HSE06 on r2SCAN geometries run on amorphous Ga2O3, O atom (bonded to 3 Ga at 1.86 to 1.93 Å), undefected host, quenched structure no. 8 (remark: such values missed their lab check; a learned potential made the glass) finished: C_Q(¹⁷O) = 6.33 MHz
HSE06 on r2SCAN geometries run on amorphous In-Ga-Zn oxide (In:Ga:Zn = 2:1:1), O atom (bonded to 4 In at 2.14 to 2.58 Å), defect-free, quenched sample 8 (remark: such values missed their lab check; a learned potential made the glass) finished: C_Q(¹⁷O) = 2.24 MHz